| Formula | Space group | Case | Functional | Remark | Result |
|---|---|---|---|---|---|
| H4FePtO4 | P2/m | - | rVV10 | - | energy of formation -0.7 eV/atom |
| trigonal Na6S5O | P31m | -1.5% biaxial strain in the (0001) plane | r2SCAN meta-GGA | without LO-TO splitting | top optical phonon 679 cm-1 |